Computed values

crystal & system & method & remark & result \\
\hline
gas-phase abstraction Ir(EtCp)(cod) + OH → Ir(cyclo[C(CHCH3)CHCHCHCH])(cod) + H2O & cod: 1,5-cyclooctadiene & ωB97M-V//ωB97X-D3(BJ) & this method missed its lab check on transition metals' reaction enthalpies & heat of reaction ΔH at 298 K -112.9 kJ mol⁻¹; free enthalpy of reaction Δ_rG at 100 °C and 1 bar -119.3 kJ mol⁻¹; free enthalpy of reaction Δ_rG at 200 °C and 1 bar -120.9 kJ mol⁻¹; free enthalpy of reaction Δ_rG at 300 °C and 1 bar -122.6 kJ mol⁻¹; free enthalpy of reaction Δ_rG at 400 °C and 1 bar -124.3 kJ mol⁻¹ \\
gas-phase reaction Hf(CH3O)3Cp + cyclo[CH2SiH2CH2SiH2] → Hf(CH2SiH2CH2SiH2(cyclo[CHCHCHCHCH]))(CH3O)3 & second reactant: a molecular model of a carbosilane ring of two Si; surface modeled: a low-k organosilicate & ωB97M-V//ωB97X-D3(BJ) & not checked against measurements & heat of reaction ΔH at 298 K 33.2 kJ mol⁻¹; free enthalpy of reaction Δ_rG at 100 °C and 1 bar 98.9 kJ mol⁻¹; free enthalpy of reaction Δ_rG at 200 °C and 1 bar 117.2 kJ mol⁻¹; free enthalpy of reaction Δ_rG at 300 °C and 1 bar 135.6 kJ mol⁻¹; free enthalpy of reaction Δ_rG at 400 °C and 1 bar 153.8 kJ mol⁻¹ \\
gas-phase reaction Hf(OMe)4 + H2O → Hf(OH)(OMe)3 + MeOH & - & ωB97M(2)//PBE0-D3(BJ) & not checked against measurements & heat of reaction at 298 K (ΔH, negative if exothermic) 10.0 kJ mol⁻¹ \\
gas-phase reaction BiEt3 → BiHEt2 + C2H4 & - & PBE0-D3(BJ) & not checked against measurements & heat of reaction at 298 K (ΔH, negative if exothermic) 117.2 kJ mol⁻¹; ΔS of reaction at T = 298 K and p = 1 bar 162 J/(mol K) \\